Relaxed structures from a DFT study of these cases:
- C on O's site with added H near the interface of amorphous Al2O3 on amorphous In3GaZn2O8
- C on O's site near the interface of amorphous Al2O3 on amorphous In3GaZn2O8

They can include metastable forms and reference structures, such as a clean host or a free molecule. Learned potentials proposed many of the starting structures, and made any amorphous part.

A periodic cell (Al52CGa10HIn30O157Zn20, charge +1), relaxed in r2SCAN:
271
Lattice="11 0 0 0 11 0 0 0 26.1985" pbc="T T T"
O 0.373 10.133 0.226
In 8.309 3.478 0.314
O 7.532 9.434 0.28
In 2.537 3.745 0.59
O 5.572 7.106 0.613
Zn 6.864 0.181 0.823
Zn 3.552 0.373 0.768
O 9.315 5.154 0.93
Ga 5.74 5.217 1.046
In 3.499 7.436 1.107
In 9.403 9.139 1.118
O 5.967 3.164 1.154
O 1.351 7.778 1.214
O 3.86 5.194 1.421
In 0.144 6.056 1.442
Zn 0.04 2.506 1.6
O 9.18 2.241 1.721
O 3.281 9.697 1.72
O 3.277 2.066 1.91
Zn 1.345 9.751 1.974
O 1.035 4.044 2.296
O 9.488 7.479 2.423
O 5.834 0.086 2.477
O 0.855 0.821 2.581
Zn 8.508 5.701 2.606
O 8.864 10.51 2.631
O 6.591 5.618 2.728
In 5.321 2.117 2.799
O 3.99 7.265 3.165
Zn 4.081 5.167 3.409
Ga 10.339 0.142 3.517
Ga 2.329 1.6 3.474
Zn 8.85 2.751 3.529
In 4.364 9.517 3.497
O 0.6 6.571 3.732
O 0.239 9.459 3.716
O 7.154 1.965 3.939
O 9.439 4.539 3.977
Ga 10.222 7.769 4.142
O 4.692 3.522 4.213
O 6.19 8.926 4.238
In 7.299 10.706 4.203
O 3.524 0.402 4.256
Zn 2.378 7.17 4.304
In 0.634 4.47 4.354
In 6.489 6.882 4.497
O 10.009 1.519 4.642
O 2.646 5.323 4.849
O 1.759 2.626 4.894
O 8.647 7.22 5.08
O 3.052 8.794 5.183
Zn 1.329 9.685 5.333
In 6.303 2.85 5.637
O 6.826 4.981 5.631
O 8.843 10.136 5.673
O 6.326 0.495 5.989
Zn 4.285 0.559 6.015
In 8.882 4.947 6.022
O 0.02 8.227 6.136
In 3.171 3.933 6.204
O 5.293 6.954 6.237
O 10.947 4.598 6.363
In 9.175 1.044 6.518
Zn 1.15 1.681 6.539
O 4.5 2.397 6.637
H 1.947 7.558 6.723
O 8.12 2.938 6.757
O 1.293 10.766 6.862
In 4.187 8.428 6.984
In 8.847 8.413 6.964
C 0.998 7.798 7.218
Zn 5.894 5.478 7.314
Zn 0.178 6.08 7.484
O 4.32 10.409 7.611
O 10.637 1.81 7.69
O 2.092 2.944 7.741
O 9.189 6.367 7.66
In 6.408 10.806 8.047
O 4.189 4.755 8.061
O 7.108 8.745 8.146
Ga 0.878 9.533 8.182
O 8.313 0.585 8.397
In 3.96 2.575 8.721
O 5.919 1.747 8.93
In 7.771 2.776 8.873
O 6.803 4.795 8.932
O 10.07 9.293 8.86
O 3.872 8.07 9.021
In 0.379 3.043 9.144
Zn 8.555 5.601 9.327
O 9.442 3.874 9.698
In 3.826 10.11 9.831
Zn 2.249 7.524 9.872
O 1.664 9.713 9.859
O 3.192 1.101 9.995
In 4.838 5.217 10.044
In 9.324 0.1 10.13
In 6.789 8.342 10.223
O 5.928 10.245 10.204
O 1.859 3.744 10.416
Ga 10.232 8.126 10.363
O 10.806 1.451 10.525
O 8.61 7.2 10.489
O 0.57 6.912 10.567
Zn 1.438 0.483 10.713
O 4.625 3.266 10.726
Zn 5.954 1.659 10.932
O 7.95 1.65 10.88
O 3.243 6.305 11.101
O 6.03 6.56 11.088
Ga 3.02 2.734 11.596
O 9.861 9.546 11.556
In 9.284 2.891 11.855
In 1.475 5.296 11.88
O 3.708 9.504 11.985
Zn 8.005 6.312 12.19
In 4.53 7.479 12.312
O 2.112 1.282 12.361
O 10.835 4.05 12.419
O 7.94 4.474 12.571
O 6.321 8.648 12.562
O 5.264 1.264 12.686
Zn 5.471 10.381 12.761
O 2.902 4.049 12.887
O 10.023 1.405 13.343
Ga 9.932 8.982 13.326
O 8.703 7.574 13.507
Ga 0.844 1.429 13.646
O 0.628 8.358 13.727
In 2.461 9.457 13.655
O 0.932 5.654 14.04
O 3.452 7.536 14.013
Ga 5.865 2.068 14.203
O 5.678 3.912 14.24
Al 10.958 4.22 14.152
Al 7.533 4.199 14.276
Zn 3.845 4.496 14.392
O 7.68 2.397 14.474
In 7.129 8.52 14.566
O 1.3 10.922 14.593
O 6.282 10.426 14.653
O 0.917 2.881 14.764
O 9.393 9.92 14.839
O 9.425 4.503 14.981
Al 0.741 7.083 14.963
In 9.13 1.084 15.24
O 7.272 5.7 15.337
O 3.058 9.38 15.726
O 5.216 1.568 15.918
O 4.043 5.766 15.92
Al 8.961 5.951 15.944
O 10.195 7.243 15.863
Al 3.646 7.636 15.868
O 5.623 7.68 15.929
O 1.92 6.892 16.228
Al 6.107 0.053 16.273
O 2.988 3.526 16.306
Al 9.752 8.948 16.325
Al 1.81 10.509 16.289
Al 5.771 5.845 16.387
Al 1.211 2.643 16.529
O 8.065 8.468 16.624
O 10.372 2.059 16.725
Al 2.361 5.196 16.706
O 7.788 0.391 16.788
O 2.035 1.133 16.892
Al 4.523 2.864 16.96
O 0.27 9.707 16.958
O 0.62 4.317 17.072
O 5.73 4.17 17.222
O 5.479 9.846 17.397
Al 9.763 3.569 17.45
O 8.869 5.141 17.516
Al 6.526 8.278 17.489
O 8.024 2.866 17.862
O 3.853 7.754 17.869
O 6.61 6.408 17.966
Al 7.254 4.444 18.123
O 2.573 10.247 18.228
Al 7.891 1.204 18.356
Al 4.079 9.408 18.362
O 4.187 2.018 18.451
O 2.53 5.311 18.459
Al 2.518 1.125 18.721
Al 0.816 9.613 18.696
O 1.405 2.574 18.818
Al 2.703 6.969 18.954
Al 1.095 4.378 19.101
O 6.451 0.591 19.199
O 10.166 3.495 19.243
O 1.312 7.994 19.184
O 6.812 8.557 19.249
O 10.138 9.09 19.309
O 9.305 0.873 19.381
O 0.015 5.746 19.508
O 0.771 0.208 19.579
Al 10.864 1.849 19.556
Al 7.197 6.827 19.69
O 7.485 4.744 19.882
Al 10.649 7.441 19.948
Al 5.043 1.537 19.957
Al 9.41 5.047 20.031
O 8.901 6.818 20.072
O 4.516 9.371 20.156
Al 6.364 9.994 20.314
Al 9.458 10.352 20.293
O 3.337 0.876 20.407
O 3.428 6.793 20.548
O 5.879 2.846 20.939
O 1.836 4.311 20.896
O 5.917 6.406 20.87
O 7.953 10.207 21.107
O 0.412 1.913 21.296
Al 6.1 4.656 21.301
Al 4.809 7.775 21.303
O 5.539 0.366 21.423
Al 0.925 0.199 21.483
Al 3.764 10.479 21.508
Al 2.94 5.5 21.63
O 2.05 9.833 21.572
O 9.762 4.676 21.742
O 0.137 7.43 21.663
O 10.389 10.408 21.771
O 6.156 8.775 21.979
Al 1.375 3.096 22.093
O 4.354 4.574 22.195
Al 6.423 1.708 22.258
Al 1.694 8.159 22.416
Al 0.15 5.762 22.575
O 3.621 8.291 22.597
O 8.116 2.143 22.686
Al 7.562 9.5 22.674
O 7.151 4.779 22.815
O 1.926 6.324 22.803
Al 8.708 3.871 22.91
O 2.772 2.392 22.974
O 0.693 4.07 23.329
O 3.941 10.895 23.336
O 0.979 0.429 23.463
Al 4.127 3.397 23.506
O 8.995 8.855 23.496
Al 10.46 9.988 23.467
O 5.567 2.362 23.683
O 7.028 10.972 23.653
Al 2.618 0.874 23.894
O 0.754 8.808 23.897
O 10.138 5.941 24.02
O 5.017 6.408 24.073
Al 8.347 1.222 24.237
Al 6.557 5.709 24.231
Al 4.118 7.856 24.218
Al 5.368 10.738 24.378
Al 9.301 7.368 24.494
O 9.79 0.284 24.598
O 9.28 3.478 24.554
O 7.582 7.053 24.843
O 5.363 9.039 24.837
Al 10.959 4.127 24.919
O 4.001 3.388 25.284
Al 0.47 0.719 25.374
O 2.803 8.021 25.37
O 2.296 0.765 25.581
Al 5.665 2.574 25.598
O 6.577 4.549 25.571
O 7.425 1.735 25.66
Al 1.017 8.446 25.664
O 5.154 0.732 25.843
O 0.361 2.471 25.839
Al 6.547 8.15 25.822
O 10.254 7.846 25.886
O 1.07 5.048 25.981

A periodic cell (Al52CGa10HIn30O157Zn20, charge +2, net moment 1 μB), relaxed in r2SCAN:
271
Lattice="11 0 0 0 11 0 0 0 26.1985" pbc="T T T"
O 0.402 10.155 0.201
In 8.338 3.458 0.316
O 7.543 9.412 0.325
In 2.514 3.716 0.574
Zn 6.892 0.188 0.713
Zn 3.548 0.412 0.681
O 5.545 7.142 0.705
O 9.304 5.138 0.968
Ga 5.734 5.231 1.045
O 5.993 3.16 1.145
In 3.449 7.447 1.153
O 1.325 7.79 1.215
In 9.427 9.138 1.162
In 0.132 6.056 1.434
O 3.849 5.205 1.49
Zn 0.038 2.395 1.582
O 3.315 9.734 1.583
O 9.165 2.174 1.721
O 3.375 2.009 1.942
Zn 1.39 9.746 1.966
O 1.07 3.926 2.249
O 5.951 0.021 2.442
O 9.459 7.446 2.449
O 0.89 0.782 2.591
O 6.551 5.562 2.748
Zn 8.494 5.631 2.654
In 5.468 2.049 2.764
O 8.976 10.443 2.754
O 3.789 7.557 3.292
In 4.515 9.577 3.275
Zn 4.013 4.791 3.36
Ga 2.419 1.468 3.461
Ga 10.476 0.035 3.633
Zn 8.93 2.605 3.56
O 0.6 6.44 3.673
O 0.398 9.378 3.724
O 7.241 1.839 4
O 9.435 4.418 3.967
O 4.747 3.285 4.242
Ga 10.19 7.635 4.152
In 7.351 10.626 4.239
O 3.47 0.139 4.296
In 0.632 4.344 4.276
Zn 2.36 7.006 4.43
O 6.135 8.903 4.371
In 6.433 6.796 4.481
O 10.158 1.427 4.782
O 1.833 2.539 4.843
O 2.708 5.145 4.754
O 8.491 7.024 5.038
Zn 1.183 9.267 5.51
In 6.314 2.679 5.71
O 6.834 4.765 5.67
O 8.824 10.09 5.729
O 10.767 7.98 5.916
O 6.309 0.463 6.033
In 8.909 4.901 6.008
Zn 4.202 0.438 6.058
In 3.128 3.87 6.25
O 5.239 6.727 6.179
O 0.018 4.618 6.278
O 2.603 7.839 6.328
Zn 1.167 1.557 6.37
In 9.164 0.957 6.595
O 4.411 2.291 6.677
O 1.563 10.643 6.681
O 8.241 2.844 6.826
In 8.825 8.324 6.924
Zn 0.299 6.331 7.103
Zn 5.895 5.278 7.294
In 4.76 8.306 7.258
C 1.871 7.506 7.461
O 9.326 6.342 7.631
O 4.338 10.288 7.64
O 1.965 2.849 7.702
O 10.861 1.165 7.855
H 1.569 8.448 7.948
O 6.938 8.67 8.017
O 4.185 4.678 8.122
In 6.389 10.867 8.101
Ga 0.583 10.424 8.242
O 8.321 0.551 8.501
O 10.113 9.265 8.678
In 3.89 2.57 8.767
O 5.912 1.807 8.906
In 7.763 2.786 8.93
O 6.879 4.809 8.949
In 0.394 2.948 9.155
Zn 8.689 5.61 9.298
O 4.28 8.035 9.296
Zn 2.47 7.034 9.437
O 9.508 3.824 9.612
O 1.564 9.935 9.717
In 3.755 10.07 9.84
O 3.234 1.085 10.039
In 5.007 5.127 10.123
Ga 10.351 8.145 10.215
In 6.693 8.324 10.201
O 5.964 10.306 10.192
In 9.203 0.122 10.325
O 1.908 3.681 10.385
O 0.689 6.917 10.4
O 8.649 7.272 10.38
O 10.766 1.444 10.57
Zn 1.451 0.526 10.831
O 4.663 3.218 10.776
Zn 5.897 1.562 10.927
O 7.897 1.703 10.938
O 3.3 6.193 10.997
O 6.106 6.521 11.176
O 9.929 9.525 11.485
Ga 3.053 2.762 11.659
In 1.473 5.317 11.808
In 9.273 2.909 11.906
O 3.64 9.53 11.959
Zn 8.006 6.355 12.112
In 4.461 7.494 12.221
O 2.132 1.327 12.421
O 10.866 4.042 12.372
O 7.957 4.508 12.522
O 6.239 8.681 12.522
O 5.206 1.27 12.708
Zn 5.401 10.392 12.81
O 2.893 4.114 12.886
O 10.017 1.398 13.329
Ga 9.92 8.991 13.284
O 8.664 7.62 13.434
Ga 0.832 1.45 13.68
O 0.611 8.378 13.692
In 2.433 9.465 13.65
O 0.91 5.703 13.958
O 3.449 7.548 13.971
Al 10.964 4.26 14.109
Ga 5.86 2.106 14.187
O 5.68 3.948 14.191
Al 7.532 4.242 14.231
O 7.684 2.43 14.42
Zn 3.856 4.559 14.377
In 7.093 8.514 14.529
O 6.274 10.431 14.645
O 1.276 10.931 14.594
O 0.9 2.923 14.758
O 9.385 9.941 14.794
O 9.418 4.545 14.912
Al 0.726 7.101 14.925
In 9.108 1.101 15.232
O 7.265 5.736 15.304
O 3.042 9.389 15.705
O 10.176 7.264 15.815
Al 3.636 7.65 15.842
O 5.219 1.599 15.899
O 4.041 5.79 15.912
Al 8.956 5.963 15.915
O 5.608 7.704 15.914
O 1.906 6.897 16.185
Al 6.095 0.074 16.26
O 2.976 3.55 16.297
Al 9.737 8.97 16.284
Al 1.799 10.523 16.287
Al 5.771 5.872 16.374
Al 1.197 2.671 16.525
O 8.051 8.498 16.59
O 10.354 2.084 16.705
Al 2.353 5.215 16.698
O 7.774 0.416 16.775
O 2.02 1.155 16.873
Al 4.514 2.89 16.944
O 0.251 9.722 16.941
O 0.605 4.34 17.069
O 5.728 4.194 17.197
O 5.464 9.871 17.384
Al 9.751 3.581 17.457
O 8.856 5.15 17.48
Al 6.521 8.308 17.471
O 8.013 2.884 17.863
O 6.608 6.435 17.948
O 3.833 7.776 17.851
Al 7.246 4.465 18.11
O 2.558 10.267 18.206
Al 7.881 1.222 18.349
Al 4.065 9.427 18.348
O 4.176 2.038 18.431
O 2.517 5.335 18.449
Al 2.506 1.147 18.702
Al 0.793 9.63 18.68
O 1.388 2.591 18.803
Al 2.688 6.994 18.942
Al 1.082 4.4 19.091
O 6.44 0.613 19.192
O 10.153 3.513 19.246
O 1.296 8.014 19.169
O 6.802 8.586 19.233
O 10.123 9.108 19.301
O 9.295 0.89 19.376
O 0.001 5.765 19.504
O 0.762 0.222 19.573
Al 10.854 1.865 19.556
Al 7.188 6.856 19.674
Al 5.03 1.567 19.937
O 7.474 4.772 19.87
Al 10.638 7.462 19.942
Al 9.398 5.07 20.034
O 8.889 6.841 20.066
O 4.505 9.398 20.148
Al 6.355 10.021 20.302
Al 9.447 10.368 20.286
O 3.327 0.903 20.39
O 3.41 6.825 20.537
O 5.854 2.886 20.92
O 1.83 4.328 20.881
O 5.905 6.44 20.857
O 7.942 10.218 21.103
O 0.409 1.926 21.292
Al 6.085 4.693 21.288
Al 4.79 7.803 21.291
O 5.53 0.402 21.418
Al 0.917 0.207 21.476
Al 3.758 10.514 21.488
Al 2.924 5.525 21.613
O 2.054 9.847 21.57
O 9.744 4.705 21.746
O 0.129 7.451 21.658
O 10.38 10.416 21.765
O 6.131 8.801 21.98
Al 1.368 3.119 22.08
Al 6.396 1.76 22.237
O 4.348 4.624 22.196
Al 1.692 8.17 22.411
Al 0.136 5.786 22.574
O 3.616 8.277 22.613
O 8.096 2.159 22.673
Al 7.554 9.5 22.662
O 7.134 4.804 22.811
O 1.911 6.333 22.796
Al 8.689 3.887 22.901
O 2.778 2.434 22.961
O 0.681 4.086 23.32
O 3.933 10.911 23.326
O 0.984 0.445 23.451
Al 4.117 3.453 23.509
O 8.979 8.845 23.491
Al 10.443 9.973 23.452
O 5.561 2.416 23.675
O 7.025 10.96 23.66
Al 2.619 0.914 23.864
O 0.746 8.816 23.892
O 10.147 5.965 24.037
Al 8.336 1.209 24.2
Al 6.555 5.714 24.242
O 5.004 6.396 24.16
Al 4.1 7.846 24.238
Al 5.36 10.723 24.354
O 9.259 3.521 24.546
Al 9.285 7.378 24.513
O 9.781 0.282 24.569
Al 10.942 4.156 24.905
O 7.569 7.054 24.88
O 5.349 9.037 24.861
Al 0.461 0.735 25.33
O 4.005 3.423 25.3
O 2.785 8.002 25.384
O 2.289 0.879 25.552
O 7.438 1.744 25.635
Al 5.678 2.602 25.575
O 6.576 4.558 25.587
Al 1.01 8.462 25.659
O 5.175 0.748 25.809
O 0.308 2.479 25.821
O 10.241 7.863 25.904
Al 6.527 8.148 25.856
O 1.064 5.052 25.986

A periodic cell (Al52CGa10HIn30O157Zn20, charge +2, net moment 1 μB), relaxed in r2SCAN:
271
Lattice="11 0 0 0 11 0 0 0 26.1985" pbc="T T T"
O 0.391 10.155 0.214
O 7.602 9.416 0.298
In 8.314 3.433 0.361
In 2.605 3.675 0.644
O 5.63 7.075 0.625
Zn 3.578 0.331 0.689
Zn 6.908 0.176 0.779
O 9.374 5.088 0.96
Ga 5.797 5.182 1.062
In 3.543 7.4 1.068
O 6.03 3.102 1.194
O 1.42 7.859 1.187
In 9.477 9.204 1.158
In 0.069 6.266 1.296
O 3.918 5.16 1.439
Zn 0.029 2.256 1.603
O 3.366 9.66 1.613
O 9.163 2.177 1.748
O 3.447 1.99 1.787
Zn 1.435 9.77 2.035
O 9.546 7.487 2.434
O 1.354 3.405 2.504
O 6.025 10.943 2.506
O 0.906 0.67 2.652
O 6.727 5.551 2.711
Zn 8.672 5.572 2.69
O 9.024 10.467 2.756
In 5.36 2.015 2.852
O 4.107 7.267 3.107
Ga 2.307 1.758 3.293
In 4.469 9.535 3.348
Zn 4.2 5.173 3.421
O 0.721 6.422 3.499
Zn 9.001 2.592 3.597
O 0.467 9.342 3.803
Ga 10.482 10.942 3.803
O 3.775 0.568 3.997
O 7.222 1.867 3.952
O 9.594 4.401 4.024
Ga 10.414 7.683 4.124
Zn 2.463 7.152 4.213
In 7.442 10.645 4.232
O 4.838 3.537 4.267
In 0.777 4.403 4.312
In 6.692 6.673 4.5
O 6.162 8.907 4.525
O 10.155 1.452 4.783
O 2.737 5.292 4.813
O 1.961 2.494 4.983
O 8.744 7.069 5.025
O 3.165 8.823 5.03
O 9.168 10.052 5.549
In 6.563 2.79 5.686
O 7.107 4.838 5.704
Zn 1.43 9.351 5.725
Zn 4.191 0.632 5.796
O 0.126 7.931 5.938
In 3.37 3.816 6.077
In 9.163 4.913 6.111
O 5.31 6.567 6.078
O 7.009 0.595 6.25
O 0.252 4.736 6.344
In 4.907 8.51 6.294
Zn 1.348 1.471 6.485
In 9.139 0.918 6.62
O 4.716 2.268 6.624
In 9.087 8.36 6.83
O 8.443 2.924 6.87
O 4.677 10.389 7.119
Zn 0.553 6.473 7.161
O 1.7 10.57 7.19
Zn 6.074 5.329 7.379
H 2.873 6.092 7.471
O 7.052 8.648 7.589
O 10.863 1.289 7.715
O 2.18 2.838 7.726
O 9.563 6.442 7.672
O 3.404 7.98 7.904
O 4.332 4.554 7.982
C 2.495 6.975 7.993
In 6.567 10.814 8.217
In 4.076 2.442 8.679
O 10.112 9.225 8.674
Ga 0.414 10.634 8.681
In 3.444 9.985 8.776
O 8.472 0.592 8.884
In 7.862 2.771 8.9
O 7.188 4.808 8.853
O 6.005 1.721 9.114
In 0.563 2.834 9.126
Zn 8.892 5.663 9.263
In 6.394 7.874 9.416
O 3.204 0.839 9.63
Zn 1.445 7.559 9.629
O 9.698 3.806 9.659
O 5.422 9.675 9.68
O 1.618 9.533 9.81
In 3.733 5.292 9.86
O 0.288 0.89 10.206
O 8.209 7.323 10.319
Ga 9.793 8.332 10.281
O 1.793 4.075 10.361
O 5.26 6.584 10.508
O 10.899 6.896 10.634
O 4.37 3.352 10.68
In 9.369 0.618 11.004
O 2.627 6.757 11.029
Zn 2.188 0.068 11.078
Zn 5.852 2.008 11.054
O 7.883 2.139 11.104
O 9.646 9.62 11.625
Ga 2.826 3.098 11.689
In 8.962 3.762 11.7
In 1.108 5.609 11.96
In 4.246 7.65 12.055
O 3.532 9.749 12.119
Zn 7.558 6.92 12.166
O 2.117 1.553 12.315
O 10.791 3.976 12.45
O 7.653 5.033 12.597
O 6.131 8.37 12.629
O 5.328 1.265 12.699
O 2.811 4.524 12.806
Zn 5.308 10.346 12.856
O 9.987 1.181 13.082
Ga 9.847 9.08 13.401
Ga 0.77 1.402 13.548
O 8.616 7.72 13.602
O 0.516 8.36 13.785
In 2.371 9.344 13.769
O 3.457 7.459 13.989
O 0.693 5.714 14.074
Ga 5.826 2.165 14.198
O 5.585 4.002 14.199
Al 10.839 4.22 14.204
O 7.66 2.558 14.344
Al 7.405 4.393 14.26
Zn 3.875 4.911 14.256
In 6.946 8.448 14.642
O 6.173 10.385 14.644
O 1.315 10.97 14.559
O 0.792 2.838 14.691
O 9.271 4.606 14.889
O 9.403 10.05 14.915
Al 0.587 7.112 15.057
In 9.042 1.161 15.153
O 7.16 5.809 15.398
O 2.97 9.349 15.776
O 5.175 1.617 15.879
Al 3.573 7.622 15.916
O 3.979 5.774 15.999
Al 8.869 5.993 15.972
O 10.075 7.306 15.959
O 5.512 7.701 16.032
O 1.846 6.871 16.22
Al 6.028 0.074 16.259
O 2.886 3.52 16.316
Al 1.742 10.536 16.3
Al 9.656 9.035 16.388
Al 1.149 2.654 16.47
Al 5.693 5.878 16.502
O 10.276 2.097 16.644
O 7.96 8.572 16.648
O 7.701 0.471 16.726
Al 2.266 5.171 16.726
O 1.946 1.153 16.902
Al 4.446 2.896 16.943
O 0.523 4.319 16.981
O 0.227 9.73 16.976
O 5.682 4.183 17.253
O 5.407 9.887 17.416
Al 9.721 3.574 17.485
O 8.81 5.135 17.503
Al 6.46 8.323 17.547
O 7.987 2.877 17.896
O 3.778 7.764 17.905
O 6.575 6.43 18.023
Al 7.217 4.443 18.162
O 2.523 10.276 18.233
Al 7.852 1.206 18.337
O 4.15 2.019 18.43
Al 4.015 9.423 18.39
O 2.444 5.308 18.475
Al 2.476 1.15 18.727
Al 0.782 9.625 18.713
O 1.357 2.595 18.847
Al 2.649 6.962 18.992
O 6.429 0.594 19.198
Al 1.061 4.374 19.2
O 1.276 8.007 19.212
O 10.135 3.505 19.27
O 6.783 8.578 19.283
O 10.099 9.09 19.307
O 9.28 0.873 19.354
O 10.974 5.752 19.524
O 0.735 0.218 19.605
Al 10.83 1.856 19.598
Al 7.181 6.848 19.731
Al 5.02 1.551 19.946
O 7.48 4.756 19.913
Al 10.626 7.45 19.985
Al 9.384 5.059 20.092
O 8.879 6.835 20.131
O 4.487 9.377 20.168
Al 6.343 10.016 20.339
Al 9.439 10.364 20.292
O 3.317 0.889 20.402
O 3.405 6.779 20.564
O 5.867 2.855 20.93
O 5.899 6.41 20.894
O 1.802 4.323 20.954
O 7.941 10.219 21.116
O 0.386 1.924 21.326
Al 6.089 4.66 21.329
Al 4.792 7.782 21.303
O 5.521 0.381 21.42
Al 0.912 0.202 21.505
Al 3.751 10.492 21.506
O 2.044 9.834 21.579
Al 2.938 5.5 21.674
O 0.146 7.417 21.693
O 9.779 4.677 21.791
O 10.376 10.399 21.768
O 6.142 8.787 21.979
Al 1.358 3.089 22.149
Al 6.424 1.716 22.246
O 4.354 4.569 22.212
Al 1.704 8.158 22.435
Al 0.169 5.752 22.637
O 3.623 8.28 22.603
O 8.123 2.142 22.679
Al 7.564 9.483 22.674
O 7.156 4.773 22.831
Al 8.71 3.861 22.942
O 1.934 6.324 22.85
O 2.79 2.389 22.971
O 3.952 10.876 23.336
O 0.99 0.443 23.442
O 0.715 4.059 23.411
Al 4.144 3.388 23.521
O 8.994 8.824 23.501
Al 10.44 9.961 23.455
O 7.045 10.958 23.643
O 5.585 2.354 23.683
Al 2.635 0.87 23.877
O 0.761 8.828 23.902
O 10.182 5.939 24.09
O 5.04 6.389 24.084
Al 8.356 1.208 24.22
Al 4.16 7.848 24.211
Al 6.576 5.69 24.262
Al 5.392 10.715 24.362
Al 9.323 7.361 24.525
O 9.793 0.261 24.57
O 9.276 3.473 24.582
O 5.414 9.018 24.841
O 7.615 7.023 24.872
Al 10.962 4.077 25.002
Al 0.474 0.7 25.334
O 4.029 3.372 25.295
O 2.835 8.017 25.341
O 2.299 0.766 25.553
Al 5.689 2.556 25.615
O 6.59 4.511 25.59
O 7.452 1.708 25.655
Al 1.077 8.523 25.663
O 5.199 0.703 25.828
Al 6.598 8.138 25.847
O 0.322 2.413 25.853
O 10.299 7.843 25.921
O 1.06 4.948 26.156
